First-principles data

* SrCF (C2/m): DFT (LDA) formation enthalpy -2.04 eV per atom